Simulation summary

According to PBEsol+DMFT, inverse perovskite Ti3InN has a largest lasting moment of a d shell in the paramagnet of 0.272 μB, a largest instantaneous moment of a d shell of 1.623 μB and a mass enhancement of the quasiparticles of 1.340.
According to PBEsol+DMFT, Ru4Cu in I4/m, #87 (+5.4% [100]/[001] shear strain) has a largest lasting moment of a d shell in the paramagnet of 0.200 μB, a largest instantaneous moment of a d shell of 1.602 μB and a mass enhancement of the quasiparticles of 1.265.
At the PBEsol+DMFT level, HfNb2TiO8 in P2/m shows a largest lasting moment of a d shell in the paramagnet of 0.858 μB, a largest instantaneous moment of a d shell of 1.386 μB and a mass enhancement of the quasiparticles of 2.557.
At the PBEsol+DMFT level, Fe5Hg in Cmmm, #65 shows a largest lasting moment of a d shell in the paramagnet of 2.178 μB and a largest instantaneous moment of a d shell of 2.535 μB.
At the PBEsol+DMFT level, Co6InGa3Al2 in Cm, #8 shows a largest lasting moment of a d shell in the paramagnet of 0.229 μB, a largest instantaneous moment of a d shell of 1.366 μB and a mass enhancement of the quasiparticles of 1.498.
According to PBEsol+DMFT, MnFe14Al in Cmmm, #65 (uniaxially strained by +0.5% along [001]) has a largest lasting moment of a d shell in the paramagnet of 2.421 μB and a largest instantaneous moment of a d shell of 2.914 μB.
At the PBEsol+DMFT level, V5S8 in C2/m, #12 shows a largest lasting moment of a d shell in the paramagnet of 2.089 μB, a largest instantaneous moment of a d shell of 2.479 μB and a mass enhancement of the quasiparticles of 2.352.
At the PBEsol+DMFT level, cubic BaNbO3 (ε_biax = +2% in the (110) plane, all other strains zero) shows a largest lasting moment of a d shell in the paramagnet of 0.235 μB, a largest instantaneous moment of a d shell of 1.495 μB and a mass enhancement of the quasiparticles of 1.277.
According to PBEsol+DMFT, YNbN2 in P6_3/mmc, #194 has a largest lasting moment of a d shell in the paramagnet of 0.025 μB and a largest instantaneous moment of a d shell of 1.580 μB.
According to PBEsol+DMFT, Rb3NbO8 in I-42m, #121 has a largest lasting moment of a d shell in the paramagnet of 0.000 μB and a largest instantaneous moment of a d shell of 1.302 μB.
At the PBEsol+DMFT level, Co2Pt2PdMn2Ni in C2/m, #12 shows a largest lasting moment of a d shell in the paramagnet of 3.822 μB and a largest instantaneous moment of a d shell of 3.938 μB.
According to PBEsol+DMFT, Zr6FeCd5 in Immm, #71 (same cell size and shape as Zr6FeZn5) has a largest lasting moment of a d shell in the paramagnet of 0.301 μB, a largest instantaneous moment of a d shell of 1.714 μB and a mass enhancement of the quasiparticles of 1.093.
According to PBEsol+DMFT, In4CuO7 in C2/m, #12 (same cell size and shape as Y4CuO7) has a largest lasting moment of a d shell in the paramagnet of 0.729 μB and a largest instantaneous moment of a d shell of 0.908 μB.
At the PBEsol+DMFT level, YFeCo in Imma, #74 shows a largest lasting moment of a d shell in the paramagnet of 1.734 μB, a largest instantaneous moment of a d shell of 2.325 μB and a mass enhancement of the quasiparticles of 3.134.
According to PBEsol+DMFT, MnFe6Pd in Pmm2, #25 has a largest lasting moment of a d shell in the paramagnet of 3.401 μB and a largest instantaneous moment of a d shell of 3.596 μB.
At the PBEsol+DMFT level, Rb2LiCrI6 in P-3m1, #164 shows a largest lasting moment of a d shell in the paramagnet of 3.332 μB and a largest instantaneous moment of a d shell of 3.517 μB.
According to PBEsol+DMFT, Mn2Co4AlGe in R-3m has a largest lasting moment of a d shell in the paramagnet of 3.343 μB and a largest instantaneous moment of a d shell of 3.538 μB.
At the PBEsol+DMFT level, FeHf2Ga2 in P4/mbm shows a largest lasting moment of a d shell in the paramagnet of 1.280 μB, a largest instantaneous moment of a d shell of 2.135 μB and a mass enhancement of the quasiparticles of 2.411.
At the PBEsol+DMFT level, Nb2CrMn in Fm-3m, #225 shows a largest lasting moment of a d shell in the paramagnet of 0.265 μB, a largest instantaneous moment of a d shell of 1.937 μB and a mass enhancement of the quasiparticles of 1.305.
At the PBEsol+DMFT level, Ti2TaC in P6_3/mmc, #194 (5 GPa) shows a largest lasting moment of a d shell in the paramagnet of 0.083 μB, a largest instantaneous moment of a d shell of 1.547 μB and a mass enhancement of the quasiparticles of 1.071.
According to PBEsol+DMFT, MnPt7 in I4/mmm (+0.5% uniaxial strain along [110]) has a largest lasting moment of a d shell in the paramagnet of 3.942 μB and a largest instantaneous moment of a d shell of 4.049 μB.
At the PBEsol+DMFT level, Co4Cu3 in I4/mmm, #139 (uniaxially strained by -3% along [100]) shows a largest lasting moment of a d shell in the paramagnet of 0.802 μB, a largest instantaneous moment of a d shell of 1.601 μB and a mass enhancement of the quasiparticles of 2.297.
According to PBEsol+DMFT, LiIrNiGa in F-43m, #216 (same cell size and shape as MgIrNiGa) has a largest lasting moment of a d shell in the paramagnet of 0.126 μB, a largest instantaneous moment of a d shell of 1.003 μB and a mass enhancement of the quasiparticles of 1.377.
At the PBEsol+DMFT level, Ni3Pt5Si4 in I-42m, #121 (I-42m-ordered, unlike-pair fraction 75%) shows a largest lasting moment of a d shell in the paramagnet of 0.077 μB, a largest instantaneous moment of a d shell of 0.979 μB and a mass enhancement of the quasiparticles of 1.161.